DFT results

Formula & Space group & Case & Functional & Result \\
\hline
Ta2WGe2 & P4/mbm & +3% biaxial strain in the (001) plane & WC & density of states within about 0.2 eV of the Fermi level 0.598 states/eV per atom \\
MnNb$_2$ & #139 & - & LAK & density of states within about 0.2 eV of the Fermi level 0.454 states/eV per atom; mean Fermi velocity 5.682 10⁵ m/s \\
delta-Al$_3$Pd$_2$ & #164 & [1-100] axis strained uniaxially by -2% & DFT-r2SCAN & density of states within about 0.2 eV of the Fermi level 0.213 states/eV per atom; energy relative to the unstrained cell 3.810 meV/atom; uniaxial stress, positive in tension -3.869 GPa \\
Ni$_3$CrTi$_4$ & #123 & - & DFT-r2SCAN & density of states within about 0.2 eV of the Fermi level 1.135 states/eV per atom \\
Bi$_2$SnCd & #123 & - & DFT (LDA) & density of states within about 0.2 eV of the Fermi level 0.554 states/eV per atom; mean Fermi velocity 8.261 10⁵ m/s \\
MoN & Pnma & -0.8% uniaxial strain along [001] & DFT-r2SCAN & density of states within about 0.2 eV of the Fermi level 0.368 states/eV per atom; energy relative to the unstrained cell 0.890 meV/atom; uniaxial stress, positive in tension -3.486 GPa \\
CuBa$_2$O$_3$ & #71 & [010] axis strained uniaxially by -2.4% & SCAN+rVV10 & density of states within about 0.2 eV of the Fermi level 0.116 states/eV per atom \\
Pd3Ag2 & P4/mmm & +2% biaxial strain in the (001) plane, other dimensions held & MVS & density of states within about 0.2 eV of the Fermi level 0.827 states/eV per atom \\
Fe$_2$Si & #164 & [0001] axis strained uniaxially by +0.8% & DFT-PBEsol & density of states within about 0.2 eV of the Fermi level 0.594 states/eV per atom; spin polarisation near the Fermi level 51.46 %; largest spin moment on one atom 2.527 μB; magnetocrystalline anisotropy (positive for an easy axis) -0.037 meV/atom; magnetocrystalline anisotropy per volume (positive for an easy axis) -0.568 MJ/m³; orbital moment of the most magnetic element 0.015 μB \\
Hf$_2$CAs & #194 & -1% (0001) biaxial strain & SCAN & density of states within about 0.2 eV of the Fermi level 0.476 states/eV per atom \\
Si$_2$CGe & #26 & -1% (100) biaxial strain & AM05 & density of states within about 0.2 eV of the Fermi level 0.072 states/eV per atom; energy relative to the unstrained cell 2.575 meV/atom; mean in-plane stress, positive in tension -2.933 GPa \\
AlIn$_4$N$_4$Sb & #160 & -2% (0001) biaxial strain & DFT-PBEsol & density of states within about 0.2 eV of the Fermi level 0.159 states/eV per atom; energy relative to the unstrained cell 9.690 meV/atom; mean in-plane stress, positive in tension -4.422 GPa \\